compound & case & theory & remark & ²H quadrupole coupling constant C_Q [MHz] & quadrupole asymmetry parameter η \\
\hline
indium gallium oxide (amorphous, 2 In per 1 Ga) & H atom (of a hydroxyl; nearest O at 0.974 and 1.87 Å; its O has In at 2.19 Å (which has 6 O), In at 2.20 Å (6 O), In at 2.34 Å (4 O)) at interstitial H (charge -1; as a hydroxyl; nearest metals In at 2.5 Å, Ga at 2.6 Å, In at 2.6 Å, In at 2.7 Å and In at 3.3 Å) & HSE06 on r²SCAN geometries & such values missed their lab check, which had only other elements; a learned potential made the glass; metals trap two of the electrons, and in HSE06 such forms are almost never as stable as charge +1 & 0.272 & 0.04 \\
indium gallium oxide (amorphous, 1 In per 2 Ga) & H atom (neighbours Ga at 1.57 Å (which has 3 O), In at 2.18 Å (3 O); nearest O at 2.73 and 2.74 Å) at an O vacancy holding one H (charge -1; as H on metal; the missing O was bonded to 1 In and 2 Ga; nearest metals Ga at 1.8 Å, In at 2.1 Å, Ga at 2.4 Å, In at 3.0 Å and Ga at 3.6 Å) & HSE06 on r²SCAN geometries & such values missed their lab check, which had only other elements; a learned potential made the glass; it may ionize in a larger cell; metals trap two of the electrons, and in HSE06 such forms are almost never as stable as charge +1 & 0.075 & 0.18 \\